| Formula | Space group | Case | Functional | Remark | Result |
|---|---|---|---|---|---|
| wurtzite aluminum nitride | - | (0001) biaxial strain, ε = +2.4% | PBEsol | - | strain normal to the (0001) plane -1.567 % |
| rhombohedral antimony | R-3m | -1% axial strain in the [11-20] direction | PBEsol | doubtful | density of states within about 0.2 eV of the Fermi level 0.094 states/eV per atom |
| KHfAsCl2 | P-6m2 | - | LDA | - | hole mass (harmonic mean over directions) 1.610 m_e |
| Ti4Nb4Si5Ge3 | Pm | -0.75% uniaxial strain along [100] | PBEsol | - | lattice constant a 8.738 Å; lattice constant b 3.559 Å; lattice constant c 8.857 Å; density 6.241 g/cm³; mean distance to the nearest neighbour 2.570 Å; shortest distance from Ge to its first shell of neighbours 2.531 Å |
| Al2 Ni5 Pt1 | R-3m | 2 GPa | PBE | - | volume 12.0 Å³ per atom |
| As1 Nb2 P1 | Imm2 | - | PET-OMAD-S (machine-learned potential) | - | bulk modulus 167 GPa |
| Hf3 Mg2 O8 | P6_3mc | - | PBE | - | formation energy -3.22 eV per atom |
| O6 Pb2 Ru1 Sn1 | I4/m | - | PBEsol | - | formation energy -1.23 eV per atom |